Simulation summary

| compound | case | method | remark | solute segregation energy to the lowest-energy site from a substitutional site in bulk Mo (negative if bound) [eV] |
|---|---|---|---|---|
| Zn at the Σ5 (001) twist grain boundary in bcc Mo | one impurity atom per 0.99 nm² | GGA-PBEsol | the same calculation in r2SCAN missed its lab check | -0.48 |